SrNi2Ga2 (I4/mmm) by SevenNet-0 (machine-learned potential) => elastic constant C44 8.09 GPa, ν_VRH 0.397, aggregate compressional wave velocity V_P 3.363 km s⁻¹, shear sound speed (polycrystalline) 1.390 km s⁻¹, θ_D from elastic constants 176.1 K
SnSb4Se7 (P-3m1) by rev-vdW-DF2 => elastic constant C44 30.79 GPa, ν_VRH 0.241
Sn3Ge3Se5Te (P3m1) by MACE-MPA-0 (machine-learned potential) => elastic constant C44 10.84 GPa, ν_VRH 0.318, aggregate compressional wave velocity V_P 2.693 km s⁻¹, shear sound speed (polycrystalline) 1.392 km s⁻¹, θ_D from elastic constants 155.2 K
InSbSe2 (R-3m) by DFT (LDA) => elastic constant C44 42.39 GPa, ν_VRH 0.284, aggregate compressional wave velocity V_P 3.559 km s⁻¹, shear sound speed (polycrystalline) 1.956 km s⁻¹, θ_D from elastic constants 218.4 K
Hf2Co (I4/mcm), on the lattice of Ta2Co by SevenNet-0 (machine-learned potential) => elastic constant C44 25.24 GPa, ν_VRH 0.432, aggregate compressional wave velocity V_P 4.096 km s⁻¹, shear sound speed (polycrystalline) 1.421 km s⁻¹, θ_D from elastic constants 192.4 K
Co7Ni2 (P-31m) by MACE-MPA-0 (machine-learned potential) => elastic constant C44 94.71 GPa, ν_VRH 0.278, aggregate compressional wave velocity V_P 6.288 km s⁻¹, shear sound speed (polycrystalline) 3.488 km s⁻¹, θ_D from elastic constants 521.1 K
Ti7In4 (R-3m) by MACE-MPA-0 (machine-learned potential) => elastic constant C44 20.08 GPa, ν_VRH 0.361, aggregate compressional wave velocity V_P 4.225 km s⁻¹, shear sound speed (polycrystalline) 1.970 km s⁻¹, θ_D from elastic constants 246.3 K
In2AgSb (P4/mmm) by PET-OMat-S (machine-learned potential) (remark: doubtful: it relaxed to a cell whose proportions differ from the given one's by over 8%) => elastic constant C44 2.85 GPa, ν_VRH 0.460, aggregate compressional wave velocity V_P 2.717 km s⁻¹, shear sound speed (polycrystalline) 0.740 km s⁻¹, θ_D from elastic constants 86.04 K
Zr2Ni4GaSb (P-3m1) by MACE-MPA-0 (machine-learned potential) => elastic constant C44 73.25 GPa, ν_VRH 0.300, aggregate compressional wave velocity V_P 5.537 km s⁻¹, shear sound speed (polycrystalline) 2.962 km s⁻¹, θ_D from elastic constants 396.1 K
Y3Sc3Al2N8 (R3m) by PET-OMAD-S (machine-learned potential) => elastic constant C44 120.3 GPa, ν_VRH 0.239, aggregate compressional wave velocity V_P 8.316 km s⁻¹, shear sound speed (polycrystalline) 4.869 km s⁻¹, θ_D from elastic constants 710.4 K
CrRu3 (Pm-3m) by DFT-r2SCAN => elastic constant C44 229.9 GPa, ν_VRH 0.272, aggregate compressional wave velocity V_P 6.983 km s⁻¹, shear sound speed (polycrystalline) 3.907 km s⁻¹, θ_D from elastic constants 548.9 K
Ta2MoCo8Ni (P3m1) by PET-OMat-S (machine-learned potential) => elastic constant C44 64.70 GPa, ν_VRH 0.311, aggregate compressional wave velocity V_P 5.258 km s⁻¹, shear sound speed (polycrystalline) 2.751 km s⁻¹, θ_D from elastic constants 399.2 K
Cd2AlBiO6 (R3) by SevenNet-0 (machine-learned potential) => elastic constant C44 55.18 GPa, ν_VRH 0.305, aggregate compressional wave velocity V_P 5.147 km s⁻¹, shear sound speed (polycrystalline) 2.724 km s⁻¹, θ_D from elastic constants 393.0 K
YMnC (P4_2/mmc) by DFT-HSE06 (remark: not the ground state; doubtful) => elastic constant C44 53.82 GPa, ν_VRH 0.265, aggregate compressional wave velocity V_P 5.672 km s⁻¹, shear sound speed (polycrystalline) 3.207 km s⁻¹, θ_D from elastic constants 411.7 K
CoNi3PtGe (P3m1) by MACE-MPA-0 (machine-learned potential) => elastic constant C44 27.48 GPa, ν_VRH 0.394, aggregate compressional wave velocity V_P 4.765 km s⁻¹, shear sound speed (polycrystalline) 1.991 km s⁻¹, θ_D from elastic constants 290.9 K
Pb3Si13 (R3m) by PET-OMat-S (machine-learned potential) => elastic constant C44 30.30 GPa, ν_VRH 0.268, aggregate compressional wave velocity V_P 5.061 km s⁻¹, shear sound speed (polycrystalline) 2.848 km s⁻¹, θ_D from elastic constants 328.0 K